Computed values

## β-Si3N4 (space group P63/m), Si on N's site next to interstitial H, charge 0, C1 but nearly Cs symmetry, local vibrational mode: the highest of 2, mainly a stretch of Si-H
r²SCAN results
anharmonic fundamental wavenumber (along this mode alone): 2196 cm-1
anharmonic first-overtone wavenumber: 4334 cm-1
anharmonic fundamental wavenumber (with D in place of H): 1590 cm-1
anharmonic H/D wavenumber ratio: 1.381
anharmonic change of the wavenumber (from the harmonic one): -2.7 %

## 4H-SiC (space group P63mc, no. 186), Ge-H pair (Ge_Si–H_i), 4H polytype, charge +1, Cs symmetry, local vibrational mode: the highest of 2, mainly a stretch of C-H
r²SCAN results
remark: the neighbours' giving way would lower it by roughly 3%
anharmonic fundamental wavenumber (along this mode alone): 2535 cm-1
anharmonic first-overtone wavenumber: 4842 cm-1
anharmonic fundamental wavenumber (with D in place of H): 1907 cm-1
anharmonic H/D wavenumber ratio: 1.329
anharmonic change of the wavenumber (from the harmonic one): -7.6 %

## HfO2 (space group Pca21, no. 29), interstitial H atom, charge +1, C1 symmetry, local vibrational mode: the highest of 3, mainly a stretch of O-H
r²SCAN results
anharmonic fundamental wavenumber (along this mode alone): 3380 cm-1
anharmonic first-overtone wavenumber: 6564 cm-1
anharmonic fundamental wavenumber (with D in place of H): 2495 cm-1
anharmonic H/D wavenumber ratio: 1.354
anharmonic change of the wavenumber (from the harmonic one): -5.2 %

## 2H-AlN, Zn-H pair (Zn_Al–H_i), charge 0, C3v symmetry, local vibrational mode: the only one, mainly a stretch of N-H
r²SCAN results
remark: the neighbours' giving way would lower it by roughly 1%
anharmonic fundamental wavenumber (along this mode alone): 3378 cm-1
anharmonic first-overtone wavenumber: 6660 cm-1
anharmonic fundamental wavenumber (with D in place of H): 2475 cm-1
anharmonic H/D wavenumber ratio: 1.365
anharmonic change of the wavenumber (from the harmonic one): -3.3 %

## hexagonal GaN, H-H pair (H_i–H_i), charge 0, C3v symmetry, local vibrational mode: the highest of 3, mainly a stretch of H-H
r²SCAN results
anharmonic fundamental wavenumber (along this mode alone): 4178 cm-1
anharmonic first-overtone wavenumber: 8101 cm-1
anharmonic fundamental wavenumber (with D in place of both H): 3008 cm-1
anharmonic H/D wavenumber ratio: 1.389
anharmonic change of the wavenumber (from the harmonic one): -5.7 %

## diamond-cubic Ge (space group Fd-3m), vacancy of Ge next to interstitial H, at the measured lattice, charge -3, C3v symmetry, local vibrational mode: the highest of 2, mainly a stretch of Ge-H
r²SCAN results
remark: the cell may be too small
anharmonic fundamental wavenumber (along this mode alone): 1906 cm-1
anharmonic first-overtone wavenumber: 3696 cm-1
anharmonic fundamental wavenumber (with D in place of H): 1380 cm-1
anharmonic H/D wavenumber ratio: 1.381
anharmonic change of the wavenumber (from the harmonic one): -5.5 %

## InGaZnO4 (space group P2/m, no. 10), F-H pair (F_i–H_i), Ga and Zn ordered in rows, charge 0, C1 symmetry, local vibrational mode: the highest of 6, mainly a stretch of O-H
r²SCAN results
anharmonic fundamental wavenumber (along this mode alone): 3428 cm-1
anharmonic first-overtone wavenumber: 6638 cm-1
anharmonic fundamental wavenumber (with D in place of H): 2537 cm-1
anharmonic H/D wavenumber ratio: 1.351
anharmonic change of the wavenumber (from the harmonic one): -5.5 %

## zinc blende GaP, vacancy-H pair (Va_Ga–H_i), charge 0, C3v symmetry, local vibrational mode: the highest of 2, mainly a stretch of P-H
r²SCAN results
remark: a nearby empty level may soften the modes too much
anharmonic fundamental wavenumber (along this mode alone): 2276 cm-1
anharmonic first-overtone wavenumber: 4431 cm-1
anharmonic fundamental wavenumber (with D in place of H): 1658 cm-1
anharmonic H/D wavenumber ratio: 1.373
anharmonic change of the wavenumber (from the harmonic one): -4.8 %

## cuprite (Cu2O), H-H pair (H_i–H_i), charge 0, C1 symmetry, local vibrational mode: the highest of 6 found about its light atoms, mainly a stretch of O-H
r²SCAN results
remark: the structure may be metastable in r2SCAN; the defect has a further local mode, which wasn't calculated; the neighbours' giving way would lower it by roughly 1%
anharmonic fundamental wavenumber (along this mode alone): 3095 cm-1
anharmonic first-overtone wavenumber: 5880 cm-1
anharmonic fundamental wavenumber (with D in place of H): 2311 cm-1
anharmonic H/D wavenumber ratio: 1.339
anharmonic change of the wavenumber (from the harmonic one): -8.2 %